Compound, Case, Method, Remark, ΔE_vac (adsorbate-covered minus adsorbate-free surface) [eV]
low-cristobalite SiO2 (101) facet terminated by single silanols at 4.9/nm², "adsorbed product of the step O-Hf(MeCp)2(OMe)* + H2O → O-Hf(MeCp)2(OH)* + MeOH (earlier: Hf(MeCp)2Me(OMe) binds at O-H and loses Me as CH4), 0.61 nm⁻² coverage", r2SCAN on r2SCAN+rVV10 geometries, the product may have lower forms, -0.95